Simulation summary

NF2 adsorbed on silanol-terminated α-cristobalite SiO2(101), 4.9 single (non-geminal) silanols per nm², coverage 0.61 per nm², reacted: split into NOHF (with OH from the surface, unbound) and F (on Si), 1 F-N bond opened
functional: HSE06-D3//r²SCAN+rVV10
remark: the same calculation in r2SCAN+rVV10 missed its lab check; other products may be lower
energy of reactive adsorption from the gas phase, negative for exothermic adsorption: -1.39 eV

Hf(OiPr)4 adsorbed on TiN(111), with a full layer of O in the places of the next N, coverage 0.68 per nm², reacted: split into HfC9H21O3 (on O) and C3H7O (on Ti), 1 Hf-O bond opened
functional: rev-vdW-DF2
remark: not checked against measurements; an idealized termination; counts from the monomer, though the vapour can be largely dimers; other products may be lower
energy of reactive adsorption from the gas phase, negative for exothermic adsorption: -2.56 eV

H2 on an initially clean (111) surface of CoSi2, topmost layers Si-Co-Si, coverage 0.91 per nm², reacted: split into 2 × H (on Co and Si), 1 H-H bond opened
functional: r²SCAN+rVV10
remark: not checked against measurements; other products may be lower
energy of reactive adsorption from the gas phase, negative for exothermic adsorption: -0.82 eV

NF3 over fluorinated m-HfO2(001) (7.6 F_br per nm²), coverage 0.95 per nm², reacted: split into NO (with O from the surface, unbound) and 3 × F (on Hf), 3 F-N bonds opened
functional: RPBE-D3//r²SCAN+rVV10
remark: not checked against measurements; one of several forms of this termination; the surface is metastable, as it has a lower form; other products may be lower
energy of reactive adsorption from the gas phase, negative for exothermic adsorption: -4.33 eV

Cu(111) with adsorbed InCl3 and no other surface species or termination layer, coverage 1.14 per nm², reacted: split into InCl (on Cu) and 2 × Cl (on Cu), 2 In-Cl bonds opened
functional: r²SCAN+rVV10
remark: this method missed its lab check; counts from the monomer, though the vapour can be largely dimers; other products may be lower
energy of reactive adsorption from the gas phase, negative for exothermic adsorption: -3.05 eV

ZrCp(NMe2)3 adsorbed on bare amorphous InGaZnO4, coverage 0.86 per nm², reacted: split into ZrC9H17N2 (on O and Zn) and C2H6N (on Ga), 1 Zr-N bond opened
functional: ωB97M-V//r²SCAN+rVV10
remark: not checked against measurements; one small patch, and a learned potential made the glass; other products may be lower
energy of reactive adsorption from the gas phase, negative for exothermic adsorption: -4.27 eV

HfCl4 adsorbed on Si(111), with one F on each top Si atom, coverage 0.87 per nm², reacted: split into HfFCl3 (with F from the surface, on F) and Cl (on Si), 1 Hf-Cl bond opened
functional: RPBE-D3//r²SCAN+rVV10
remark: not checked against measurements; an idealized termination; other products may be lower
energy of reactive adsorption from the gas phase, negative for exothermic adsorption: -0.21 eV

SiCl4 adsorbed on bare Ni(111), coverage 1.20 per nm², reacted: split into SiCl2 (on Ni) and 2 × Cl (on Ni), 2 Si-Cl bonds opened
functional: rev-vdW-DF2
remark: the same calculation in r2SCAN+rVV10 missed its lab check; other products may be lower
energy of reactive adsorption from the gas phase, negative for exothermic adsorption: -2.53 eV

NbCl5 on the bare (101) surface of anatase TiO2, coverage 0.86 per nm², reacted: split into NbCl4 (on O and Ti) and Cl (on Ti), 1 Nb-Cl bond opened
functional: rev-vdW-DF2//r²SCAN+rVV10
remark: not checked against measurements; other products may be lower
energy of reactive adsorption from the gas phase, negative for exothermic adsorption: -1.99 eV

SiH3(NMe2) adsorbed on bare rutile SnO2(110), coverage 0.78 per nm², reacted: split into SiC2H8N (on O) and H (on O), 1 Si-H bond opened
functional: rev-vdW-DF2//r²SCAN+rVV10
remark: not checked against measurements; electrons probably enter the slab's conduction band, so it's sensitive to the cell and method; depends on the slab's thickness; other products may be lower
energy of reactive adsorption from the gas phase, negative for exothermic adsorption: -3.83 eV

TaCl5/fluorinated w-ZnO(10-10) (11.9 F nm⁻²), coverage 0.75 per nm², reacted: split into TaCl4 (on F, O and Zn) and Cl (on Zn), 1 Ta-Cl bond opened
functional: RPBE-D3//r²SCAN+rVV10
remark: not checked against measurements; the surface is metastable, as it has a lower form; other products may be lower
energy of reactive adsorption from the gas phase, negative for exothermic adsorption: -1.29 eV

Ir(111) with adsorbed HCHO and no other surface species or termination layer, coverage 0.98 per nm², reacted: split into CHO (on Ir) and H (on Ir), 1 C-H bond opened
functional: rev-vdW-DF2
remark: the same calculation in r2SCAN+rVV10 missed its lab check; other products may be lower
energy of reactive adsorption from the gas phase, negative for exothermic adsorption: -1.48 eV

H2S adsorbed on bare β-Mo2N(001), coverage 0.69 per nm², reacted: split into S (on Mo) and 2 × H (on Mo), 2 S-H bonds opened
functional: RPBE
remark: the same calculation in r2SCAN+rVV10 missed its lab check; the surface is metastable, as it has a lower form; other products may be lower
energy of reactive adsorption from the gas phase, negative for exothermic adsorption: -2.85 eV

COS adsorbate on a clean NiAl(110) substrate, coverage 1.08 per nm², reacted: split into CO (on Ni) and S (on Al and Ni), 1 S-C bond opened
functional: vdW-DF2
remark: the same calculation in r2SCAN+rVV10 missed its lab check; other products may be lower
energy of reactive adsorption from the gas phase, negative for exothermic adsorption: -1.68 eV

NF3 adsorbed on hydroxylated bixbyite Y2O3(111), with 3.1 bridging OH per nm², coverage 0.52 per nm², reacted: split into NO (with O from the surface, on O and Y) and 3 × F (on Y), 3 F-N bonds opened
functional: HSE06-D3//r²SCAN+rVV10
remark: not checked against measurements; other products may be lower
energy of reactive adsorption from the gas phase, negative for exothermic adsorption: -6.63 eV

atomic F on the H-terminated Ge(111) surface, with every outermost Ge atom capped by one H, coverage 0.80 per nm², reacted: HF (with H from the surface, unbound)
functional: RPBE-D3//r²SCAN+rVV10
remark: not checked against measurements; other products may be lower
energy of reactive adsorption from the gas phase, negative for exothermic adsorption: -3.12 eV

SiH3(NMe2) adsorbed on bare θ-TaN(0001), ending in Ta, coverage 1.12 per nm², reacted: split into SiH2 (on Ta), H (on Ta) and C2H6N (on Ta), 1 Si-H and 1 Si-N bonds opened
functional: r²SCAN+rVV10
remark: this method missed its lab check; the surface is metastable, as it has a lower form; other products may be lower
energy of reactive adsorption from the gas phase, negative for exothermic adsorption: -5.35 eV

SiH3(NMe2) adsorbed on bare Mo(110), coverage 0.89 per nm², reacted: split into SiC2H6N (on Mo) and 3 × H (on Mo), 3 Si-H bonds opened
functional: vdW-DF2
remark: the same calculation in r2SCAN+rVV10 missed its lab check; other products may be lower
energy of reactive adsorption from the gas phase, negative for exothermic adsorption: -2.75 eV

GaMe3 adsorbed on amorphous Al2O3 with 7.2 F per nm², coverage 0.90 per nm², reacted: split into GaC2H6 (on F) and CH3 (on Al), 1 Ga-C bond opened
functional: rev-vdW-DF2//r²SCAN+rVV10
remark: not checked against measurements; one small patch, and a learned potential made the glass; the surface is metastable, as it has a lower form; other products may be lower
energy of reactive adsorption from the gas phase, negative for exothermic adsorption: -1.06 eV

Ru(0001) with adsorbed SiH3(NiPr2) and no other surface species or termination layer, coverage 0.99 per nm², reacted: split into SiC6H14N (on Ru) and 3 × H (on Ru), 3 Si-H bonds opened
functional: r²SCAN+rVV10
remark: this method missed its lab check; other products may be lower
energy of reactive adsorption from the gas phase, negative for exothermic adsorption: -4.65 eV

atomic N adsorbed on hydroxylated β-Ga2O3(010), with 5.8 terminal OH and 5.8 bridging OH per nm², coverage 0.73 per nm², reacted: NOH (with OH from the surface, on Ga)
functional: rev-vdW-DF2//r²SCAN+rVV10
remark: not checked against measurements; other products may be lower
energy of reactive adsorption from the gas phase, negative for exothermic adsorption: -2.12 eV

GaMe3 adsorbed on bare bixbyite In2O3(111), coverage 0.56 per nm², reacted: split into GaC2H6 (on O) and CH3 (on O), 1 Ga-C bond opened
functional: RPBE-D3//r²SCAN+rVV10
remark: not checked against measurements; electrons probably enter the slab's conduction band, so it's sensitive to the cell and method; other products may be lower
energy of reactive adsorption from the gas phase, negative for exothermic adsorption: -2.02 eV

AlCl3 on bare beta-Si3N4(0001), coverage 0.67 per nm², reacted: split into Al (on N) and 3 × Cl (on Si), 3 Al-Cl bonds opened
functional: HSE06-D3//r²SCAN+rVV10
remark: not checked against measurements; counts from the monomer, though the vapour can be largely dimers; the surface is metastable, as it has a lower form; other products may be lower
energy of reactive adsorption from the gas phase, negative for exothermic adsorption: -6.29 eV

H2O2 adsorbed on hydroxylated m-ZrO2(-111), 4.5 bridging OH nm⁻², coverage 0.75 per nm², reacted: split into O2H (on Zr) and H (on O), 1 O-H bond opened
functional: HSE06-D3//r²SCAN+rVV10
remark: not checked against measurements; other products may be lower
energy of reactive adsorption from the gas phase, negative for exothermic adsorption: -1.47 eV